Calculated properties

With hybrid DFT (HSE06), we obtain for the (100) Mo2N3Ti2 surface (I4/mmm) (8.4 Å thick film) a calculated bandgap energy of 0.00 eV. Calculations on the (110) RhV2W surface (P4/mmm) (8.6 Å thick film) with DFT (LDA) yield a near-Fermi-level density of states (DOS, window half-width ≈ 0.2 eV) of 1.023 states/eV per atom. Calculations on the (001) Pt6SiY2 surface (C2/m) (11.7 Å thick film) with hybrid DFT (HSE06) yield a calculated bandgap energy of 0.00 eV. With DFT (r2SCAN), we obtain for CaMgSc2Zn4 (R-3m) a lattice parameter along the a axis of 4.751 angstrom and a unit-cell parameter c of 23.74 angstrom.